Calculated properties

Formula	Space group	Case	Theory	Remark	²⁹Si Fermi contact term [MHz]	Silicon-29 dipolar hyperfine coupling constant (A∥ − A_iso)/2 [MHz]
Si	-	substitutional Te (Te_Si), charge +1, spin 1/2, about Td symmetry, nucleus: Si with 4 Si at 2.36 Å, 4.49 Å from the atom with the most spin, mean of 6 alike	r2SCAN on HSE06 geometries	probably depends on the cell's size; sensitive to the k-mesh; the isotropic part lacks core polarization	-14.0	0.12
4H-SiC	P63mc	Al on Si's site next to a vacancy of C, 4H polytype, charge 0, spin 1/2, on the hexagonal site of C and the quasi-cubic site of Si, about Cs symmetry, nucleus: Si with 3 C at 1.87 to 1.88 Å, with the most spin	r2SCAN on HSE06 geometries	the isotropic part lacks core polarization	-383	-49.2